Calculated properties

HfAu2Ga (space group P4/mmm, no. 123) by r2SCAN+SOC → formation energy -0.34 eV per atom
ordered BaSe0.5S0.25Te0.25 (space group Pmmm, no. 47) by HSE06 hybrid DFT → formation energy -2.22 eV per atom
TaNi6Zn (space group P-6m2, no. 187) by r2SCAN+rVV10 → formation energy -0.20 eV per atom
Rb2PdHg2Cl8 (space group C2/m, no. 12) by WC → formation energy -1.18 eV per atom